Computed values

formula & symmetry & system & functional & E$_{vac}$ − E$_{F}$ [eV] \\
\hline
ScMg$_{2}$Ag(100) & No. 216 & outermost layer half a plane of MgAg, subsurface ScMg & r²SCAN & 3.63 \\
Ca$_{2}$ScHfBi$_{4}$(100) & No. 10 & outermost layer half a plane of CaSc, subsurface Bi & r²SCAN+rVV10 & 2.80 \\